Calculated properties

According to HSE06+D3(BJ)//r2SCAN+rVV10, the Pt_n cluster (n = 4) adsorbed on a 1T-phase PtSe2 monolayer (not reacted with the substrate) (remark: the same calculation in r2SCAN+rVV10 missed its lab check; rests on an intact structure that is metastable against reacting with the surface) has an energy of the heaped or upright form relative to the flat-lying form of -0.66 eV.
According to DD-r2SCAN, a Ni(Al) center in alpha-Al2O3 (total magnetization (μB): 1 for q = 0, 2 for q = -1) (remark: a lower electronic state was found; from an extrapolated curve; such barriers missed their lab check, and real ones can be far lower) has a classical hole capture barrier at charge -1 from the configuration coordinate diagram of 0.43 eV.
At the PBEsol ΔSCF on r2SCAN+rVV10 geometries level, a surface N atom (bonded to 5 Ta, and to Mo of the adsorbate; 0.6 Å below the adsorbate-free surface's top heavy atom) beside intact adsorbed MoCl5 on distorted form of the adsorbate-free c-TaN(100) surface (0.65 nm⁻² coverage) (remark: its lab check passed, but had no case like this; the thin slab distorts; the surface is metastable, as it has a lower form; may be in another magnetic state; the slab is probably too thin, so it may be 0.4 eV off) shows an EB(N 1s) (EF = 0, calibrated to one experimental line) of 398.22 eV and a nitrogen 1s core-electron binding energy shift (ΔCEBE) from the same level in the substrate of -0.42 eV.
At the ωB97M-V/C-PCM//B3LYP-D4 level, the reaction in which H2SO5 oxidises the Ge–Ge bond of the germanium model fragment Ge(GeH3)(OH)2-GeH3 in an aqueous medium (stepwise oxidation mechanism, with 3 additional explicit waters, etchant as a preformed complex at 1 M) (remark: this method missed its lab check; no saddle was found, so a constrained structure stands in for it) shows a ΔG_TS1 referenced to the separate reactants (Ge–O bond making and H transfer, T = 25 °C) of 55.1 kJ mol⁻¹.